| Formula | System | Method | Quadrupole coupling eQVzz/h of ²⁷Al [MHz] | Field-gradient asymmetry η | Net spin on the atom (in its Voronoi cell) [electrons] | Net s spin on the atom (in its PAW sphere) [electrons] | Net p spin on the atom (in its PAW sphere) [electrons] | Net d spin on the atom (in its PAW sphere) [electrons] |
|---|---|---|---|---|---|---|---|---|
| wurtzite AlN | titanium–yttrium defect pair (Ti_Al–Y_Al), charge -1, spin 1, about Cs symmetry, nucleus: Al with 4 N at 1.84 to 1.90 Å, 3.15 Å from the atom with the most spin, mean of 2 alike | HSE06 | -3.81 | 0.47 | 0.008 | 0.001 | 0.002 | 0.001 |